Calculations on Cu2O (Cmcm) with r2SCAN+rVV10 yield a total energy with respect to the Pn-3m structure of 95.36 meV per atom.